Relaxed structures from a DFT study of these cases:
- a Ga dangling bond (backed by three N) with Mg in place of the Ga near the interface of Al2SiO5 on GaN(0001)
- a Ga dangling bond (backed by three N) near the interface of Al2SiO5 on GaN(0001)

They can include metastable forms and reference structures, such as a clean host or a free molecule. Learned potentials proposed many of the starting structures, and made any amorphous part.

A periodic cell (Al30Ga74H3MgN75O76Si15), relaxed in r2SCAN:
274
Lattice="11.4785 0 0 -0.4415 11.47 0 0.5053 -0.5656 23.5528" pbc="T T T"
N 3.58 0.928 0.034
N 0.988 10.142 0.042
N 0.458 1.668 0.064
N 2.686 3.97 0.089
N 8.065 5.559 0.085
N 10.273 7.853 0.066
N 7.23 8.607 0.06
N 9.374 10.875 0.083
Ga 8.452 0.73 0.504
Ga 5.379 1.495 0.499
Ga 3.631 7.538 0.545
Ga 7.564 3.738 0.554
Ga 4.498 4.521 0.588
Ga 1.41 5.304 0.639
Ga 9.866 6.013 0.623
Ga 6.685 6.828 0.64
Ga 5.841 9.838 0.573
Ga 2.81 10.559 0.599
Ga 2.235 2.198 0.693
Ga 10.676 3.011 0.652
Ga 0.578 8.337 0.662
Ga 8.931 9.086 0.736
Ga -0.339 11.384 0.726
N 8.464 0.695 2.486
N 5.389 1.451 2.48
N 7.59 3.751 2.521
N 3.607 7.569 2.541
N 5.84 9.887 2.537
N 2.283 2.2 2.617
N 10.681 2.99 2.598
N 4.501 4.507 2.557
N 1.417 5.305 2.59
N 9.816 6.051 2.579
N 6.714 6.818 2.594
N 0.551 8.34 2.596
N 8.939 9.107 2.65
N 2.748 10.623 2.56
N -0.355 11.384 2.643
Ga 6.707 0.194 3.178
Ga 3.636 0.932 3.199
Ga 8.901 2.476 3.18
Ga 5.824 3.236 3.166
Ga 2.741 4.006 3.2
Ga 11.131 4.779 3.226
Ga 8.039 5.536 3.197
Ga 4.937 6.296 3.183
Ga 1.873 7.073 3.246
Ga 7.15 8.602 3.223
Ga 4.072 9.348 3.187
Ga 0.994 10.12 3.249
Ga 9.341 10.903 3.24
Ga 0.519 1.709 3.255
Ga 10.264 7.826 3.251
N 6.711 0.192 5.138
N 8.914 2.476 5.135
N 5.824 3.242 5.124
N 4.939 6.303 5.141
N 4.064 9.362 5.149
N 3.621 0.941 5.156
N 0.527 1.707 5.199
N 2.733 4.002 5.157
N 11.13 4.778 5.173
N 8.042 5.541 5.157
N 1.854 7.078 5.193
N 10.255 7.845 5.197
N 7.152 8.607 5.174
N 0.976 10.127 5.198
N 9.354 10.897 5.186
Ga 11.563 -0.078 5.841
Ga 8.473 0.703 5.802
Ga 5.382 1.466 5.779
Ga 2.302 2.22 5.812
Ga 10.677 2.992 5.792
Ga 7.588 3.751 5.771
Ga 4.501 4.521 5.775
Ga 1.422 5.284 5.803
Ga 9.809 6.059 5.808
Ga 6.7 6.816 5.787
Ga 3.633 7.58 5.803
Ga 8.915 9.11 5.838
Ga 5.822 9.876 5.805
Ga 2.745 10.629 5.824
Ga 0.536 8.352 5.858
N 8.483 0.709 7.747
N 5.368 1.477 7.725
N 10.686 2.996 7.74
N 7.588 3.753 7.723
N 4.492 4.524 7.726
N 1.425 5.287 7.75
N 6.694 6.818 7.737
N 3.633 7.576 7.746
N 11.556 -0.079 7.801
N 2.296 2.218 7.778
N 9.823 6.071 7.757
N 0.54 8.366 7.819
N 8.915 9.111 7.8
N 5.813 9.881 7.758
N 2.733 10.628 7.787
Ga 6.703 0.212 8.344
Ga 8.04 5.552 8.322
Ga 3.629 0.936 8.41
Ga 0.514 1.715 8.393
Ga 8.924 2.496 8.373
Ga 5.81 3.261 8.364
Ga 2.743 4.016 8.392
Ga 11.141 4.777 8.368
Ga 4.933 6.293 8.405
Ga 1.88 7.069 8.398
Ga 7.135 8.597 8.424
Ga 4.053 9.34 8.433
Ga 10.25 7.852 8.467
Ga 0.976 10.153 8.48
Ga 9.337 10.898 8.458
N 8.062 5.566 10.246
N 6.696 0.245 10.264
N 8.934 2.538 10.331
N 5.8 3.275 10.313
N 11.161 4.763 10.318
N 1.904 7.056 10.327
N 3.626 0.93 10.38
N 0.508 1.725 10.355
N 2.733 4.014 10.361
N 4.919 6.255 10.361
N 10.3 7.826 10.441
N 7.064 8.573 10.36
N 4.027 9.313 10.384
N 9.312 10.965 10.411
N 0.961 10.183 10.492
Ga 8.429 0.761 10.932
Ga 5.391 1.475 10.938
Ga 2.283 2.222 10.889
Ga 7.579 3.817 10.851
Ga 9.824 6.042 10.873
Ga 6.69 6.785 10.888
Ga 5.8 9.903 10.89
Ga 11.484 -0.028 11.026
Ga 10.691 3.017 10.976
Ga 4.485 4.514 11.045
Ga 1.427 5.309 10.953
Ga 0.596 8.324 10.957
Ga 3.64 7.529 11.12
Mg 8.859 9.117 11.079
Ga 2.786 10.61 11.108
O 5.895 10.411 12.604
O 7.563 3.823 12.705
O 9.789 5.662 12.723
O 6.86 6.403 12.677
O 8.332 1.079 12.816
O 5.443 1.818 12.806
O 2.228 2.094 12.755
O 1.105 8.192 12.751
O 11.099 0.374 12.897
O 11.097 3.156 12.891
O 4.151 4.162 12.916
O 1.189 5.462 12.858
O 3.615 7.05 12.901
O 3.245 10.483 12.881
Al 7.104 2.252 13.404
Al 0.61 1.778 13.522
Al 11.153 4.83 13.487
Al 8.186 5.4 13.506
Al 3.856 2.248 13.599
O 8.177 9.973 13.721
Al 9.507 0.164 13.818
Al 2.162 6.674 13.768
Si 6.462 10.063 14.024
Si 0.568 8.813 14.146
O 10.47 8.851 14.205
Al 6.356 7.03 14.272
Si 4.274 4.774 14.444
Si 2.849 10.815 14.385
O 1.317 10.197 14.483
O 8.141 7.041 14.607
O 5.955 8.645 14.571
O 3.442 0.916 14.674
Al 8.86 8.624 14.788
O 8.712 4.487 14.912
O 5.564 5.596 14.851
O 7.144 2.392 15.075
O 4.107 3.255 15.131
O 2.943 5.512 15.1
O 1.116 7.526 15.062
O 6.617 -0.324 15.157
O 0.76 1.716 15.198
O 11.184 5.229 15.263
O 9.681 0.695 15.416
O 3.589 10.291 15.818
Si 9.758 4.742 16.033
O 8.641 9.37 16.285
Al 0.097 6.744 16.43
Al 1.124 0.892 16.608
Si 6.72 2.434 16.57
Al 5.234 11.063 16.615
Al 3.725 2.368 16.719
O 5.366 1.489 16.807
O 10.088 3.35 16.854
O 0.81 10.638 16.897
Al 9.512 1.325 16.966
O 1.715 3.532 16.982
Al 2.754 5.022 16.963
O 9.714 6.101 16.968
O 6.612 3.881 17.222
O 2.751 1.007 17.322
O 11.156 8.212 17.289
O 1.459 6.195 17.422
Al 2.695 10.649 17.385
O 7.814 1.608 17.527
Al 11.678 3.256 17.731
O 4.006 3.863 17.728
O 3.893 6.598 17.688
O 6.713 6.772 17.719
Si 8.183 9.716 17.749
O 6.564 10.115 17.726
O 11.316 1.398 17.889
Si 0.409 9.442 17.937
O 9.398 -0.281 18.189
Al 8.431 6.715 18.212
O 2.038 9.052 18.164
O 4.256 10.794 18.187
Al 2.424 7.325 18.446
Si 5.323 6.888 18.512
Al 5.554 4.07 18.591
O 8.508 8.443 18.696
Al 10.761 0.139 19.247
O 11.286 4.124 19.181
Al 5.479 10.052 19.2
O 11.246 10.175 19.192
O 8.797 5.313 19.283
O 4.986 8.301 19.256
Al 7.537 1.719 19.384
O 9.145 2.553 19.488
O 5.381 5.576 19.543
O 6.186 2.797 19.631
Si 9.734 4.1 19.69
O 7.118 0.056 19.941
O 2.063 6.968 20.049
O 10.673 0.894 20.898
O 5.354 10.021 21.068
O 1.733 -0.368 21.298
O 1.399 2.572 21.312
O 10.102 3.824 21.315
O 2.319 4.729 21.308
O 9.38 7.307 21.295
O 6.354 7.49 21.346
O 8.038 9.837 21.335
O 7.639 1.945 21.351
O 4.595 2.607 21.416
O 2.924 9.051 21.361
Al 9.418 2.14 21.533
Si 6.226 2.921 21.52
O 6.687 4.464 21.495
Al 5.665 5.869 21.507
O 0.274 6.03 21.471
Si 2.415 6.358 21.494
O 4.049 6.683 21.497
Al 4.603 8.442 21.537
O 0.225 8.652 21.454
Si 6.76 10.797 21.473
Al 0.448 4.239 21.581
Al 7.923 8.129 21.724
Al 0.818 0.993 21.762
Al 3.037 3.207 21.796
Si 1.513 9.597 21.818
Si 10.865 7.321 21.862
H 4.034 0.362 22.566
H 8.535 5.008 22.618
H 9.886 10.229 22.617
N 7.175 -0.345 23.25
N 9.458 1.936 23.431
N 6.304 2.693 23.423
N 2.309 6.529 23.371
N 11.684 4.178 23.522
N 5.468 5.719 23.531
N 4.624 8.742 23.498

A periodic cell (Al30Ga74H3MgN75O76Si15, charge +1, net moment 1 μB), relaxed in r2SCAN:
274
Lattice="11.4785 0 0 -0.4415 11.47 0 0.5053 -0.5656 23.5528" pbc="T T T"
N 3.578 0.921 0.035
N 0.987 10.136 0.044
N 0.456 1.663 0.066
N 2.683 3.964 0.089
N 8.063 5.554 0.089
N 10.273 7.847 0.068
N 7.23 8.602 0.062
N 9.373 10.87 0.086
Ga 8.451 0.725 0.501
Ga 5.378 1.488 0.497
Ga 3.628 7.533 0.536
Ga 10.674 3.008 0.647
Ga 7.561 3.733 0.55
Ga 4.495 4.514 0.583
Ga 1.406 5.299 0.632
Ga 9.866 6.007 0.616
Ga 6.684 6.825 0.635
Ga 5.841 9.835 0.567
Ga 2.809 10.552 0.593
Ga 2.232 2.192 0.689
Ga 0.577 8.332 0.66
Ga 8.931 9.082 0.733
Ga -0.339 11.378 0.723
N 8.463 0.689 2.489
N 5.388 1.445 2.483
N 7.588 3.745 2.523
N 3.605 7.563 2.54
N 5.839 9.881 2.537
N 2.282 2.193 2.617
N 10.679 2.985 2.598
N 4.498 4.501 2.558
N 1.415 5.299 2.589
N 9.815 6.045 2.579
N 6.713 6.813 2.595
N 0.55 8.334 2.597
N 2.747 10.616 2.561
N -0.355 11.378 2.645
N 8.939 9.102 2.651
Ga 6.707 0.188 3.176
Ga 3.635 0.925 3.196
Ga 8.901 2.47 3.177
Ga 5.824 3.229 3.163
Ga 2.739 3.998 3.197
Ga 11.13 4.772 3.223
Ga 8.039 5.529 3.194
Ga 4.937 6.289 3.179
Ga 1.873 7.065 3.242
Ga 10.264 7.819 3.248
Ga 7.15 8.596 3.219
Ga 4.073 9.341 3.183
Ga 0.994 10.114 3.247
Ga 9.341 10.898 3.238
Ga 0.518 1.703 3.252
N 6.709 0.187 5.14
N 8.911 2.472 5.136
N 5.822 3.238 5.123
N 4.937 6.298 5.14
N 4.063 9.357 5.149
N 3.619 0.936 5.157
N 0.525 1.703 5.199
N 2.73 3.997 5.157
N 11.127 4.774 5.172
N 8.039 5.537 5.157
N 1.851 7.073 5.192
N 10.253 7.841 5.197
N 7.15 8.603 5.174
N 0.975 10.122 5.198
N 9.352 10.893 5.187
Ga 11.56 -0.082 5.842
Ga 8.471 0.699 5.803
Ga 5.378 1.463 5.78
Ga 2.298 2.216 5.813
Ga 10.673 2.988 5.792
Ga 7.584 3.748 5.771
Ga 4.497 4.517 5.775
Ga 1.418 5.279 5.803
Ga 9.806 6.056 5.809
Ga 6.696 6.814 5.788
Ga 3.629 7.576 5.803
Ga 8.912 9.108 5.838
Ga 5.819 9.873 5.805
Ga 2.742 10.626 5.825
Ga 0.533 8.349 5.859
N 8.484 0.704 7.747
N 5.367 1.472 7.725
N 10.684 2.991 7.739
N 7.585 3.748 7.723
N 4.49 4.518 7.726
N 1.423 5.281 7.749
N 6.691 6.813 7.738
N 3.631 7.57 7.746
N 11.555 -0.084 7.802
N 2.295 2.212 7.779
N 9.822 6.068 7.758
N 0.537 8.361 7.819
N 8.914 9.106 7.799
N 5.813 9.875 7.758
N 2.733 10.622 7.787
Ga 6.705 0.207 8.346
Ga 8.04 5.545 8.325
Ga 3.629 0.93 8.415
Ga 0.514 1.71 8.397
Ga 8.925 2.49 8.378
Ga 5.81 3.255 8.37
Ga 2.742 4.01 8.399
Ga 11.14 4.77 8.373
Ga 4.931 6.285 8.41
Ga 1.878 7.061 8.402
Ga 7.137 8.59 8.431
Ga 4.053 9.332 8.436
Ga 10.248 7.847 8.475
Ga 0.976 10.147 8.486
Ga 9.338 10.891 8.466
N 8.059 5.561 10.246
N 6.696 0.243 10.262
N 8.933 2.534 10.332
N 5.797 3.272 10.315
N 11.158 4.76 10.318
N 1.899 7.051 10.326
N 3.626 0.924 10.382
N 0.506 1.722 10.354
N 2.73 4.011 10.364
N 4.916 6.25 10.362
N 10.294 7.825 10.444
N 7.066 8.569 10.364
N 4.028 9.306 10.383
N 9.311 10.957 10.415
N 0.962 10.18 10.491
Ga 8.427 0.758 10.94
Ga 5.388 1.471 10.946
Ga 2.28 2.218 10.896
Ga 7.575 3.813 10.86
Ga 9.82 6.038 10.882
Ga 6.685 6.782 10.897
Ga 5.797 9.902 10.896
Ga 11.482 -0.029 11.034
Ga 10.689 3.015 10.986
Ga 1.422 5.305 10.964
Ga 0.591 8.323 10.965
Ga 4.479 4.51 11.058
Ga 3.633 7.527 11.129
Mg 8.852 9.119 11.123
Ga 2.784 10.606 11.118
O 5.901 10.419 12.601
O 7.563 3.816 12.709
O 9.787 5.654 12.725
O 6.86 6.394 12.679
O 1.107 8.188 12.746
O 8.334 1.073 12.816
O 5.444 1.813 12.807
O 2.227 2.088 12.756
O 11.1 0.37 12.897
O 11.097 3.151 12.891
O 4.15 4.155 12.921
O 1.185 5.455 12.862
O 3.611 7.037 12.9
O 3.25 10.461 12.883
Al 7.106 2.244 13.411
Al 0.611 1.773 13.531
Al 11.149 4.823 13.499
Al 8.187 5.392 13.517
Al 3.856 2.237 13.606
O 8.181 9.961 13.707
Al 9.509 0.157 13.823
Al 2.165 6.657 13.781
Si 6.465 10.057 14.022
Si 0.569 8.804 14.144
O 10.469 8.838 14.192
Al 6.355 7.022 14.277
Si 2.851 10.8 14.388
Si 4.277 4.761 14.454
O 1.317 10.187 14.482
O 8.139 7.031 14.609
O 5.95 8.638 14.556
O 3.442 0.9 14.668
Al 8.864 8.614 14.788
O 8.729 4.476 14.913
O 5.569 5.585 14.852
O 7.152 2.388 15.078
O 4.111 3.242 15.135
O 2.946 5.501 15.106
O 1.118 7.518 15.058
O 6.625 -0.331 15.156
O 0.766 1.72 15.204
O 11.189 5.226 15.27
O 9.686 0.695 15.416
O 3.594 10.282 15.819
Si 9.765 4.738 16.043
O 8.635 9.368 16.278
Al 0.098 6.744 16.432
Al 1.134 0.906 16.619
Si 6.732 2.431 16.575
Al 5.24 11.054 16.616
Al 3.746 2.363 16.73
O 5.379 1.483 16.811
O 10.092 3.355 16.876
O 0.816 10.648 16.899
Al 9.522 1.315 16.971
O 1.707 3.533 17.005
Al 2.75 5.016 16.975
O 9.715 6.102 16.971
O 6.621 3.877 17.226
O 2.764 1.009 17.325
O 11.157 8.221 17.273
O 1.458 6.197 17.425
Al 2.699 10.649 17.386
O 7.825 1.606 17.532
O 4.013 3.862 17.729
O 3.894 6.598 17.695
O 6.71 6.773 17.723
Si 8.185 9.711 17.746
O 6.566 10.108 17.726
Al 11.676 3.258 17.761
O 11.319 1.398 17.901
Si 0.412 9.446 17.93
O 9.404 -0.288 18.186
Al 8.43 6.714 18.212
O 2.039 9.052 18.161
O 4.26 10.789 18.187
Al 2.424 7.328 18.446
Si 5.322 6.888 18.518
Al 5.562 4.07 18.592
O 8.513 8.441 18.695
O 11.288 4.119 19.22
Al 5.482 10.051 19.202
O 11.25 10.169 19.192
Al 10.764 0.13 19.251
O 8.793 5.312 19.286
O 4.984 8.297 19.273
Al 7.537 1.712 19.384
O 9.141 2.552 19.506
O 5.384 5.573 19.548
O 6.188 2.794 19.635
Si 9.725 4.101 19.706
O 7.122 0.048 19.938
O 2.064 6.969 20.05
O 10.67 0.887 20.902
O 5.355 10.021 21.073
O 1.736 -0.371 21.303
O 1.396 2.566 21.311
O 10.086 3.827 21.332
O 2.318 4.724 21.305
O 9.38 7.299 21.298
O 8.04 9.835 21.343
O 7.631 1.929 21.359
O 4.593 2.599 21.42
O 6.354 7.483 21.35
O 2.925 9.045 21.367
Al 9.412 2.135 21.53
Si 6.224 2.913 21.515
O 6.687 4.456 21.502
Al 5.665 5.862 21.499
O 0.28 6.029 21.475
Si 2.412 6.352 21.492
O 4.048 6.675 21.503
Al 4.606 8.435 21.522
O 0.223 8.651 21.458
Si 6.761 10.795 21.472
Al 0.443 4.233 21.56
Al 7.924 8.125 21.721
Al 0.815 0.988 21.761
Al 3.034 3.201 21.791
Si 1.514 9.592 21.817
Si 10.866 7.318 21.86
H 4.034 0.356 22.567
H 8.534 5 22.621
H 9.884 10.225 22.619
N 7.175 -0.351 23.255
N 9.454 1.931 23.434
N 6.302 2.687 23.428
N 2.308 6.522 23.375
N 11.683 4.173 23.518
N 5.468 5.712 23.534
N 4.625 8.736 23.497

A periodic cell (Al30Ga74H3MgN75O76Si15, charge +2), relaxed in r2SCAN:
274
Lattice="11.4785 0 0 -0.4415 11.47 0 0.5053 -0.5656 23.5528" pbc="T T T"
N 3.577 0.919 0.034
N 0.987 10.135 0.045
N 0.453 1.662 0.064
N 2.679 3.961 0.082
N 8.059 5.553 0.088
N 10.273 7.845 0.065
N 7.23 8.6 0.057
N 9.372 10.869 0.085
Ga 8.45 0.723 0.5
Ga 5.376 1.484 0.494
Ga 7.558 3.731 0.548
Ga 3.621 7.534 0.531
Ga 10.671 3.009 0.639
Ga 4.486 4.507 0.579
Ga 1.4 5.295 0.624
Ga 9.867 6.004 0.609
Ga 6.686 6.827 0.629
Ga 5.841 9.836 0.561
Ga 2.808 10.55 0.59
Ga 2.229 2.188 0.684
Ga 0.576 8.331 0.658
Ga 8.932 9.081 0.728
Ga -0.34 11.377 0.72
N 8.462 0.688 2.489
N 5.387 1.444 2.482
N 7.586 3.744 2.522
N 3.605 7.562 2.538
N 5.839 9.88 2.534
N 2.281 2.192 2.614
N 10.678 2.985 2.594
N 4.495 4.501 2.555
N 1.413 5.298 2.584
N 9.814 6.044 2.574
N 6.711 6.812 2.591
N 0.549 8.333 2.596
N 8.938 9.1 2.647
N 2.747 10.615 2.559
N -0.356 11.377 2.643
Ga 6.708 0.186 3.175
Ga 3.634 0.923 3.194
Ga 0.516 1.701 3.249
Ga 8.901 2.468 3.174
Ga 5.824 3.226 3.16
Ga 2.736 3.996 3.194
Ga 11.129 4.769 3.219
Ga 8.04 5.526 3.19
Ga 4.938 6.288 3.177
Ga 1.871 7.062 3.239
Ga 10.264 7.817 3.244
Ga 7.15 8.595 3.216
Ga 4.074 9.34 3.181
Ga 0.994 10.113 3.245
Ga 9.341 10.896 3.236
N 6.707 0.188 5.139
N 8.908 2.473 5.133
N 5.818 3.239 5.121
N 4.935 6.298 5.138
N 4.062 9.357 5.147
N 3.616 0.936 5.155
N 0.522 1.703 5.197
N 2.727 3.997 5.154
N 11.124 4.774 5.169
N 8.037 5.538 5.153
N 1.849 7.073 5.19
N 10.251 7.841 5.194
N 7.148 8.603 5.172
N 0.973 10.123 5.197
N 9.35 10.893 5.185
Ga 11.557 -0.08 5.842
Ga 8.469 0.7 5.802
Ga 5.375 1.463 5.779
Ga 2.294 2.216 5.813
Ga 10.67 2.989 5.791
Ga 7.581 3.749 5.77
Ga 4.493 4.517 5.775
Ga 1.414 5.28 5.803
Ga 9.803 6.058 5.808
Ga 6.694 6.815 5.788
Ga 3.626 7.577 5.802
Ga 8.91 9.109 5.837
Ga 5.817 9.874 5.805
Ga 2.74 10.626 5.824
Ga 0.53 8.35 5.858
N 8.483 0.704 7.746
N 5.366 1.473 7.724
N 10.683 2.992 7.737
N 7.584 3.748 7.72
N 4.488 4.518 7.725
N 1.421 5.281 7.747
N 6.689 6.814 7.737
N 3.629 7.57 7.744
N 11.553 -0.084 7.801
N 2.294 2.212 7.777
N 9.82 6.069 7.756
N 0.535 8.362 7.818
N 8.912 9.107 7.797
N 5.812 9.874 7.758
N 2.733 10.622 7.786
Ga 6.705 0.207 8.347
Ga 8.039 5.544 8.326
Ga 3.628 0.93 8.418
Ga 0.512 1.71 8.399
Ga 8.925 2.49 8.38
Ga 5.809 3.255 8.371
Ga 2.74 4.009 8.402
Ga 11.139 4.77 8.375
Ga 4.93 6.284 8.412
Ga 1.876 7.06 8.403
Ga 7.138 8.589 8.434
Ga 4.052 9.332 8.438
Ga 10.246 7.847 8.479
Ga 0.976 10.148 8.488
Ga 9.338 10.889 8.47
N 8.057 5.562 10.245
N 6.695 0.245 10.261
N 8.932 2.535 10.331
N 5.795 3.275 10.314
N 11.155 4.762 10.317
N 1.895 7.051 10.325
N 3.626 0.925 10.382
N 0.504 1.724 10.353
N 2.728 4.012 10.364
N 4.913 6.25 10.361
N 10.289 7.828 10.446
N 7.067 8.569 10.366
N 4.028 9.306 10.384
N 9.31 10.956 10.416
N 0.962 10.182 10.489
Ga 8.426 0.759 10.943
Ga 5.387 1.473 10.95
Ga 2.277 2.219 10.899
Ga 7.572 3.815 10.865
Ga 9.816 6.041 10.888
Ga 6.682 6.784 10.903
Ga 5.795 9.906 10.899
Ga 11.48 -0.025 11.039
Ga 10.687 3.017 10.993
Ga 1.418 5.306 10.971
Ga 0.588 8.328 10.969
Ga 4.475 4.511 11.066
Ga 3.627 7.529 11.134
Ga 2.782 10.609 11.125
Mg 8.847 9.125 11.157
O 5.904 10.426 12.6
O 7.565 3.816 12.711
O 9.786 5.654 12.725
O 6.861 6.393 12.68
O 1.113 8.195 12.742
O 8.338 1.072 12.816
O 5.447 1.813 12.806
O 2.229 2.084 12.756
O 11.104 0.37 12.898
O 11.099 3.151 12.89
O 4.149 4.154 12.923
O 1.181 5.455 12.863
O 3.609 7.032 12.899
O 3.253 10.462 12.885
Al 7.11 2.242 13.413
Al 0.613 1.774 13.536
Al 11.146 4.822 13.508
Al 8.19 5.391 13.525
Al 3.857 2.233 13.607
O 8.186 9.954 13.696
Al 9.513 0.155 13.825
Al 2.168 6.647 13.788
Si 6.47 10.055 14.02
Si 0.574 8.803 14.142
O 10.472 8.835 14.182
Al 6.357 7.02 14.281
Si 2.854 10.799 14.393
Si 4.281 4.757 14.458
O 5.949 8.637 14.547
O 1.322 10.184 14.488
O 8.141 7.027 14.611
O 3.447 0.899 14.67
Al 8.87 8.609 14.787
O 8.746 4.471 14.913
O 5.572 5.582 14.853
O 7.168 2.386 15.079
O 4.121 3.236 15.134
O 2.945 5.491 15.108
O 1.122 7.516 15.053
O 6.637 -0.334 15.156
O 0.771 1.731 15.208
O 11.194 5.23 15.275
O 9.693 0.696 15.415
O 3.602 10.283 15.82
Si 9.773 4.742 16.052
O 8.632 9.367 16.273
Al 0.1 6.751 16.431
Al 1.149 0.936 16.634
Si 6.751 2.429 16.576
Al 5.25 11.046 16.615
Al 3.781 2.352 16.726
O 5.401 1.476 16.812
O 10.092 3.37 16.906
O 0.824 10.673 16.907
Al 9.533 1.305 16.975
O 1.682 3.542 17.033
Al 2.738 5.008 16.978
O 9.719 6.11 16.974
O 6.629 3.875 17.225
O 2.782 1.022 17.329
O 11.161 8.239 17.252
O 1.457 6.205 17.427
Al 2.704 10.658 17.387
O 7.84 1.608 17.538
O 4.016 3.86 17.719
O 3.896 6.602 17.692
O 6.71 6.779 17.719
Si 8.189 9.709 17.743
O 6.569 10.103 17.726
Al 11.664 3.268 17.801
O 11.317 1.405 17.916
Si 0.416 9.458 17.922
O 9.41 -0.292 18.183
Al 8.43 6.718 18.207
O 2.042 9.059 18.155
O 4.266 10.789 18.187
Al 2.428 7.337 18.437
Si 5.322 6.892 18.512
Al 5.562 4.069 18.583
O 8.516 8.441 18.696
Al 5.485 10.053 19.202
O 11.254 10.165 19.194
Al 10.765 0.124 19.254
O 11.287 4.122 19.276
O 8.782 5.318 19.288
O 4.985 8.295 19.285
Al 7.536 1.711 19.383
O 9.134 2.558 19.526
O 5.387 5.574 19.543
O 6.189 2.799 19.638
Si 9.706 4.11 19.727
O 7.127 0.045 19.936
O 2.079 6.978 20.047
O 10.663 0.885 20.905
O 5.358 10.02 21.075
O 1.738 -0.369 21.304
O 1.391 2.562 21.304
O 2.32 4.718 21.292
O 9.386 7.289 21.297
O 6.357 7.477 21.35
O 8.043 9.833 21.345
O 7.62 1.92 21.366
O 4.587 2.581 21.419
O 10.06 3.84 21.354
O 2.927 9.045 21.37
Al 9.405 2.135 21.529
Si 6.214 2.901 21.509
Al 0.437 4.228 21.523
O 6.67 4.45 21.51
Al 5.659 5.86 21.462
O 0.307 6.039 21.475
Si 2.397 6.345 21.489
O 4.043 6.667 21.509
Al 4.606 8.431 21.507
O 0.223 8.655 21.457
Si 6.764 10.794 21.47
Al 7.93 8.121 21.712
Al 0.81 0.985 21.757
Al 3.028 3.193 21.781
Si 1.515 9.595 21.814
Si 10.872 7.32 21.857
H 4.033 0.353 22.565
H 8.538 4.997 22.62
H 9.882 10.226 22.618
N 7.175 -0.353 23.256
N 9.449 1.929 23.435
N 6.297 2.687 23.43
N 2.307 6.518 23.376
N 11.681 4.171 23.503
N 5.465 5.71 23.542
N 4.625 8.733 23.494
